1. tellurite (tellurium(IV) oxide): r2SCAN+rVV10 modulus of elasticity in shear 19 GPa, modulus of elasticity 50 GPa; vs expt.: TeO2 (P41212): Young's modulus = 45 GPa; TeO2 (amorphous): shear modulus = 20.6 GPa (298 K, ultrasonic)